{"compound": "a-InGaZnO4", "system": "Ga atom (with a share of the trapped electrons; neighbours O at 1.88, 1.90 and 1.92 Å; nearest metal Ga at 2.65 Å; 3.6 Å from the defect) at an O vacancy holding one H (charge -1; as H on metal; the missing O was bonded to 1 In and 2 Zn; nearest metals Zn at 1.9 Å, In at 2.2 Å, Zn at 2.4 Å, Ga at 3.0 Å and Zn at 3.5 Å)", "method": "HSE06 on r2SCAN geometries", "remark": "such values missed their lab check; a learned potential made the glass; metals trap two of the electrons, and in HSE06 such forms are almost never as stable as charge +1; the sign means little, as η is near 1", "quadrupole coupling C_Q of ⁷¹Ga [MHz]": -20.3, "field-gradient asymmetry η": 0.99}
{"compound": "a-Ga2O3", "system": "Ga atom (bonded to 5 O at 1.92 to 1.97 Å), defect-free, quenched sample 4", "method": "r2SCAN with semicore states", "remark": "such values missed their lab check; a learned potential made the glass", "quadrupole coupling C_Q of ⁷¹Ga [MHz]": 18.1}